At the PET-MAD-S 1.6 (machine-learned potential) level, MoCuAl₄ [I4/mmm, tetragonal] shows a stiffness matrix element C44 of 60.41 GPa, a Hill-averaged Poisson ratio of 0.259, a polycrystalline P-wave velocity of 6.229 km s⁻¹, a polycrystalline transverse sound velocity of 3.551 km s⁻¹ and a ΘD (elastic) of 452.7 K.
At the PET-OMat-S (machine-learned potential) level, ZnY₂GeO₆ [R3̄, rhombohedral] shows a stiffness matrix element C44 of 41.57 GPa, a Hill-averaged Poisson ratio of 0.320, a polycrystalline P-wave velocity of 5.713 km s⁻¹, a polycrystalline transverse sound velocity of 2.938 km s⁻¹ and a ΘD (elastic) of 432.2 K.
At the SevenNet-l3i5 (machine-learned potential) level, TiNb₂Mn₃ [P4/mmm, tetragonal] shows a stiffness matrix element C44 of 38.06 GPa, a Hill-averaged Poisson ratio of 0.394, a polycrystalline P-wave velocity of 5.687 km s⁻¹, a polycrystalline transverse sound velocity of 2.380 km s⁻¹ and a ΘD (elastic) of 332.5 K.
According to PET-OMat-S (machine-learned potential), TbY₂Si₆ [R3̄m, rhombohedral] (remark: not the ground state) has a stiffness matrix element C44 of 42.70 GPa and a Hill-averaged Poisson ratio of 0.410.